First-principles data

When gaseous SiF2(OSiMe3) (name: difluoro(trimethylsiloxo)silicon) is calculated with ωB97M-V without VV10//ωB97X-D3(BJ) (remark: not checked against measurements), the isotropic static electronic polarizability is 13.5 Å³.

We ran ωB97M-V without VV10//ωB97X-D3(BJ) on gaseous Ru(acac)(CO)2 (name: (acetylacetonato)dicarbonylruthenium) (remark: not checked against measurements) and found that its isotropic static electronic polarizability is 20.5 Å³.

We ran ωB97M-V without VV10//ωB97X-D3(BJ) on gaseous IrBr4 (name: iridium tetrabromide) (remark: not checked against measurements; a ground state's spin is unsure) and found that its isotropic static electronic polarizability is 20.9 Å³.

When gaseous Ge(vinyl)3 (name: trivinylgermanium) is calculated with ωB97M-V without VV10//ωB97X-D3(BJ) (remark: not checked against measurements), the isotropic static electronic polarizability is 17.0 Å³.

We ran ωB97M-V without VV10//ωB97X-D3(BJ) on gaseous BMe2(O2CH) (name: (formato)dimethylborane) (remark: not checked against measurements) and found that its isotropic static electronic polarizability is 8.48 Å³.

When gaseous Nb(OEt)2 (name: diethoxoniobium) is calculated with ωB97M-V without VV10//ωB97X-D3(BJ) (remark: not checked against measurements), the isotropic static electronic polarizability is 18.2 Å³.

When gaseous GeHI2 (name: diiodogermyl radical) is calculated with ωB97M-V without VV10//ωB97X-D3(BJ) (remark: not checked against measurements), the isotropic static electronic polarizability is 16.1 Å³.

When gaseous Rh(PF3)2 (name: bis(trifluorophosphine)rhodium) is calculated with ωB97M-V without VV10//ωB97X-D3(BJ) (remark: not checked against measurements), the isotropic static electronic polarizability is 12.5 Å³.

We ran ωB97M-V without VV10//ωB97X-D3(BJ) on gaseous Rh(CNMe) (name: (methyl isocyanide)rhodium) (remark: not checked against measurements) and found that its isotropic static electronic polarizability is 11.9 Å³.

We ran ωB97M-V without VV10//ωB97X-D3(BJ) on gaseous MoF2Cl3 (name: trichlorodifluoromolybdenum) (remark: not checked against measurements) and found that its isotropic static electronic polarizability is 13.6 Å³.

When gaseous [TaF5]2 (name: tantalum pentafluoride dimer) is calculated with ωB97M-V without VV10//ωB97X-D3(BJ) (remark: not checked against measurements), the isotropic static electronic polarizability is 11.6 Å³.

We ran ωB97M-V without VV10//ωB97X-D3(BJ) on gaseous Bi(vinyl)3 (name: trivinylbismuth) (remark: not checked against measurements) and found that its isotropic static electronic polarizability is 18.1 Å³.